Crystal, Symmetry, System, Functional, Result
AuPd4, "I4/mmm, #139", -, HSE06, lowest zone-centre optic mode frequency (negative when imaginary) 89.32 cm^-1
Sr2ThAg2S5, "C2/m, #12", -, HSE06, lowest zone-centre optic mode frequency (negative when imaginary) 36.69 cm^-1
wurtzite CdTe, P63mc, -0.5% uniaxial strain along [0001], LDA, lowest zone-centre optic mode frequency (negative when imaginary) 26.04 cm^-1
inverse Heusler Ti2CoSi, -, -, r2SCAN, lowest zone-centre optic mode frequency (negative when imaginary) 215.2 cm^-1
Ga5PAsSb3, "R3m, #160", "[11-20] axis strained by +1.5%, remaining dimensions unchanged", PBEsol, lowest zone-centre optic mode frequency (negative when imaginary) 34.75 cm^-1
Rb2MgHgF6, "Fm-3m, #225", -, r2SCAN, lowest zone-centre optic mode frequency (negative when imaginary) 56.23 cm^-1
K2LiP, "R3m, #160", -, PBEsol, lowest zone-centre optic mode frequency (negative when imaginary) 112.5 cm^-1
CsRb2MgBr5, "Immm, #71", +1.5% isotropic strain within the (100) plane, r2SCAN+D3(BJ), lowest zone-centre optic mode frequency (negative when imaginary) 41.61 cm^-1; average ε∞ 2.661; n∞ (orientational average) 1.631